First-principles data

Within r2SCAN ΔSCF on r2SCAN+rVV10 geometries, a surface Ti atom (bonded to 6 N; 3.4 Å below the surface's top heavy atom; one of 12 alike) of TiN(111), with a full layer of O in the places of the next N (remark: its lab check passed, but had no case like this; an idealized termination) is found to have a Ti 2p3/2 chemical shift referenced to the substrate's own Ti 2p3/2 line of -0.08 eV, an initial-state term of ΔE_B(Ti 2p3/2) relative to the substrate line of -0.04 eV and a relaxation contribution to the Ti 2p3/2 chemical shift with respect to the substrate peak of -0.04 eV.

Within r2SCAN ΔSCF on r2SCAN+rVV10 geometries, a surface Ti atom (bonded to 8 Si, and to Cl of the adsorbate; 0.1 Å above the adsorbate-free surface's top heavy atom; one of 2 alike) beside reacted SiH2Cl2 (split into SiH2 (on Si and Ti) and 2 × Cl (on Ti)) on bare (001) surface of C54-TiSi2 (coverage 0.64 per nm²) (remark: its lab check passed, but had no case like this; the thin slab distorts; the surface is metastable, as it has a lower form; other products may be lower) is found to have a Ti 2p3/2 chemical shift referenced to the substrate's own Ti 2p3/2 line of 0.89 eV, an initial-state term of ΔE_B(Ti 2p3/2) relative to the substrate line of 1.14 eV and a relaxation contribution to the Ti 2p3/2 chemical shift with respect to the substrate peak of -0.25 eV.